Computed values

compound; symmetry; system; method; largest shift of a host atom [Å]
B3C5Cs; #38; neutral Cs_i, 36-atom cell; PBEsol; 1.183
Ge2Si3; #166; neutral F_i, 30-atom cell; PBEsol; 0.642
AsS2Sb2; #12; neutral As_i, 30-atom cell; r²SCAN; 0.777
BiIn2Sb; #99; neutral F_i, 32-atom cell; PBE+D3(BJ); 0.717
Ga3LaPd2; #191; neutral Ga_i, 36-atom cell; PBEsol; 1.174
thortveitite-type indium disilicate; -; neutral V_O (site 1 of 3), 33-atom cell; PBEsol; 0.739
InGaAl2Se6; R3; neutral H interstitial, 30-atom cell; r²SCAN; 0.432
Ca3Cl2Cu2O4; #139; neutral V_O, 44-atom cell; r²SCAN; 0.152